Computed values

crystal, space group, method, remark, energy relative to the composition-weighted average of HfTiN2 and ZrTiN2 in their R-3m forms [meV/atom]
monoclinic Hf2ZrTi3N6, C2/m, rev-vdW-DF2, doubtful: it includes the strain energy of another functional's geometry, 0.638